Simulation summary

crystal  space group  case  functional  volume [Å³/atom]
monoclinic La₆SSb₃Se₂  C2/m, #12  -  r2SCAN+D3(BJ)  31
hexagonal NiPPd  P6̄2m, #189  -  HSE06  12
MgZnGa  I4mm  -  PBEsol  18
monoclinic CdPb₂SSeTe  Cm, #8  -  PBEsol  27
LaAuSe2  C2/m  -2% biaxial strain in the (001) plane  r2SCAN  30
InNiSb  F-43m  -  MACE-MPA-0 (machine-learned potential)  21
tetragonal Au₂Pt₃Rh₃Zn₄  I4/mmm, #139  -  r2SCAN  14
orthorhombic Ge₄SSe₂Te  Cmmm, #65  -  PBEsol  22